hybrid DFT (HSE06) run on Mg6Se4TeS (Cm) (remark: doubtful: it includes the strain energy of another functional's geometry) finished: mixing energy relative to Mg₃Se₂Te and Mg₃Se₂S in the P3m1 structure = 2.684 meV/atom